NaAlH₄ in Cmcm / r²SCAN (remark: doubtful: two programs disagree under PBEsol) / lowest zone-center optical phonon frequency (negative if imaginary): 46.62 cm⁻¹
tetragonal KN₃ / GGA-PBEsol / ε_s: 5.8; vs experiment: static permittivity = 6.9
GaAl₂P₃ in I-4m2, biaxial ε_∥ = +2%, (001) plane / r²SCAN / volume per atom: 20.8 Å3/atom
MgHg₂Zn₃Te₆ in P3m1 / PET-OMAD-S+D3(BJ) (machine-learned potential) (remark: without LO-TO splitting) / maximum zone-center phonon frequency (no LO-TO splitting): 286 cm⁻¹
ordered Mg₀.₆Zn₀.₄O in C2/m, biaxial ε_∥ = +0.75%, (010) plane / DSH / computed minimum direct band gap: 6.285 eV
ordered CaS₀.₅Se₀.₅ in R-3m, +1.5% biaxial strain parallel to (0001), zero out-of-plane strain / r2SCANh / computed band gap: 3.28 eV
Hg8S3SeTe4 in P3m1 / r²SCAN / lowest zone-center optical phonon frequency (negative if imaginary): 10.57 cm⁻¹
B₄As₃P in Cm / r²SCAN / volume per atom: 13.2 Å3/atom